First-principles data

[PBEsol] Ti₄Nb₃ intermetallic (I4/mmm), (110) face, 4.6 Å thick film: work function φ = 4.44 eV